Simulation summary

compound & theory & remark & log₁₀ reaction probability per collision (100 °C, high-pressure limit) & log₁₀ reaction probability per collision (200 °C, high-pressure limit) & log₁₀ reaction probability per collision (300 °C, high-pressure limit) & log₁₀ reaction probability per collision (400 °C, high-pressure limit) \\
\hline
addition reaction Nb((CH$_{3}$)$_{3}$CN)(N(CH$_{3}$)$_{2}$)3 + BH$_{3}$ → NbH(BH$_{2}$NC(CH$_{3}$)$_{3}$)(N(CH$_{3}$)$_{2}$)3 in the gas phase & transition-state theory with Eckart tunneling on ωB97M-V//ωB97X-D3(BJ) & not checked against measurements; in ωB97M-V at 300 °C it's limited by collisions, so only an upper bound; part of the path wasn't followed, so the barrier may be higher; a lower saddle may exist; overstated, as the saddle lies below the reactants; may be far slower at low pressure; the pair may be trapped as a complex & 0.0 & 0.0 & 0.0 & 0.0 \\